- Cs2Ba2BiSb (P-4m2): DFT (LDA) (remark: doubtful) harmonic mean of the directional hole effective masses 0.804 m₀